Within PBEsol, La4NiPt3Zn2 (Cm) is found to have a mean distance from Ni to its 10 nearest neighbours of 2.902 Å and a mean distance from Pt to its 10 nearest neighbours of 2.942 Å.